When a shorted FeCAP made of (001)-oriented Pca21 Hf₀.₅Zr₀.₅O₂ and W(110) electrodes (8 cation planes thick, ordered alloy, bcc W strained to fit the film, abrupt single-domain model, polarization counted from cubic fluorite, with Nb in place of all the outermost cations and 1/2 O added for each outermost cation at its top interface) is calculated with TASK on r2SCAN+rVV10 geometries (remark: not checked against measurements), the difference in average electron barrier height of the two interfaces (polarization up minus down) is -0.31 eV.
We ran TASK on r2SCAN+rVV10 geometries on a shorted FeCAP made of (001)-oriented Pca21 Hf₀.₅Zr₀.₅O₂ and Mo(110) electrodes (8-cation-layer ordered-alloy film, bcc-Mo electrodes strained to the film lattice, monodomain, sharp interfaces, P relative to cubic fluorite, top interface with 1/2 extra N per terminal cation) (remark: not checked against measurements) and found that its difference in average electron barrier height of the two interfaces (polarization up minus down) is 0.11 eV.